At the GFN1-xTB (tight binding) level, a neutral S-on-Mo antisite (next to 4 S and 2 Se) in Nb2Mo3S7Se3 (space group Cm) (45-atom cell) (remark: doubtful: it relaxed to a cell whose proportions differ from the given one's by over 8%) shows a near-Fermi-level density of states (DOS, window half-width ≈ 0.4 eV) of 0.510 states/eV per atom. At the GGA-PBEsol level, bismuth replacing cadmium (next to 4 S) in Zn4Cd2S5Se (space group Pm) (1 in 4) (remark: doubtful) shows a net spin magnetic moment per cell of 0.185 μ_B and a largest atomic spin magnetic moment of 0.046 μ_B. At the GGA-PBEsol level, a neutral hafnium-on-titanium antisite in Ti2NbHf3C6 (space group C2/m) (24-atom cell) shows a near-Fermi-level density of states (DOS, window half-width ≈ 0.4 eV) of 0.203 states/eV per atom. According to GGA-PBEsol, PbMo3O8 (space group Immm) has a magnetic moment per atom of 0.17 Bohr magnetons per atom. At the MACE-MPA-0 (machine-learned potential) level, a neutral missing oxygen atom (next to 3 Cd and 1 Sn) in SnCd4GeO8 (space group C2/m) (28-atom cell, from the pure elements) shows a formation energy E_f of 3.32 eV. At the HSE level, the Sn2La4O(100) surface (space group I4/mmm) (4.8 Å film) (remark: doubtful: it includes the strain energy of another functional's geometry) shows a specific surface energy of 0.78 J/m^2. At the r²SCAN level, Mn4Co8Zn3In (space group Pm-3m) shows a near-Fermi-level density of states (DOS, window half-width ≈ 0.4 eV) of 0.930 states/eV per atom, a spin polarisation of the electronic states near the Fermi level of -47.51 % and a largest atomic spin magnetic moment of 3.326 μ_B. According to GGA-PBEsol, the (010) surface of Mg2Ta2O7 (space group P-1) (5.1 Å film) has a calculated E_gap of 4.02 eV. At the HISS level, a sheet of MgV2O2F8 (space group C2/m) (3 layers) shows a calculated lowest direct band-gap energy E_dir of 6.419 eV. According to r²SCAN, germanium replacing indium in damiaoite (In2Pt) (1 in 16) has a unit-cell edge length a of 6.380 Å, a mean distance between the dopant and its 4 nearest neighbours of 2.651 Å and a lattice volume change on a per-atom basis of -1.122 %. According to HSE, a neutral missing gold atom in Cu5Au (space group Cmmm) (36-atom cell, Au-rich) (remark: doubtful: it includes the strain energy of another functional's geometry) has a formation energy E_f of 1.26 eV. According to GGA-PBEsol, Ag substituting for Pt in La2PtCu3 (space group Fmmm) (1 in 6) has a near-Fermi-level density of states (DOS, window half-width ≈ 0.4 eV) of 0.628 states/eV per atom. According to mBJ, a neutral aluminum-on-antimony antisite in Al8P3As4Sb (space group Pm) (64-atom cell) has a calculated largest energy gap near the Fermi level of 1.138 eV and a calculated energy of the lowest unoccupied state relative to the highest occupied state of 1.138 eV. At the r²SCAN level, IrCo3Sb4P4 (space group P1) shows a V/N of 16.9 Å³/atom. According to MACE-MPA-0 (machine-learned potential), a neutral Sc vacancy in SrSc2O4 (space group Fd-3m) (56-atom cell, from the pure elements) has a formation energy E_f of 11.49 eV. According to HSE, the (11-20) surface of KCuTe (space group P63/mmc) (4.4 Å film) has a valence band maximum below the vacuum level of 4.61 eV.